Simulation summary

| Crystal | Space group | System | Theory | Remark | Result |
|---|---|---|---|---|---|
| V3MoO6 | R3 | (0001)-plane biaxial strain: +2.4% | GGA-PBEsol | doubtful: it relaxed to a cell whose proportions differ from the given one's by over 8% | mean density of states in a window of roughly ±0.2 eV centred on E_F 0.416 states/eV per atom; near-E_F spin polarization 59.00 %; largest local spin magnetic moment μ_spin 1.242 Bohr magnetons; ΔE vs. the undeformed cell 8.854 meV/atom; mean in-plane normal stress in the tension-positive convention 5.808 GPa |
| BaSrRu2O6 | Amm2 | (001)-plane biaxial strain: +2.4% | GGA-PBEsol | - | mean density of states in a window of roughly ±0.2 eV centred on E_F 0.618 states/eV per atom; ΔE vs. the undeformed cell 13.93 meV/atom; mean in-plane normal stress in the tension-positive convention 7.699 GPa |
| Pt3Pb2TeS | R3m | biaxially strained by +1.5% in the (0001) plane, cell otherwise fixed | GGA-PBE | doubtful | mean density of states in a window of roughly ±0.2 eV centred on E_F 0.257 states/eV per atom |
| CrB-type strontium monosilicide | - | - | PBEsol+SOC | - | mean density of states in a window of roughly ±0.2 eV centred on E_F 0.393 states/eV per atom; ⟨v_F⟩ 3.819 10⁵ m/s |
| AuMnC2O6 | R-3 | - | PW91 | - | mean density of states in a window of roughly ±0.2 eV centred on E_F 0.361 states/eV per atom; near-E_F spin polarization 99.96 %; largest local spin magnetic moment μ_spin 3.968 Bohr magnetons |
| LaZn2 | P6/mmm | - | GGA-PBE | - | mean density of states in a window of roughly ±0.2 eV centred on E_F 0.827 states/eV per atom; ⟨v_F⟩ 4.020 10⁵ m/s |
| rock-salt ScSe | Fm-3m | - | PBE+D3(BJ) | - | mean density of states in a window of roughly ±0.2 eV centred on E_F 0.600 states/eV per atom; ⟨v_F⟩ 6.604 10⁵ m/s; ΔE relative to P-3m1 -155.8 meV/atom |
| NbMoS4 | P-6m2 | uniaxially strained by +1.5% along [11-20], zero transverse strain | PBE+D3(BJ) | - | mean density of states in a window of roughly ±0.2 eV centred on E_F 0.436 states/eV per atom; ΔE vs. the undeformed cell 2.102 meV/atom; uniaxial stress σ (positive in tension) 2.851 GPa |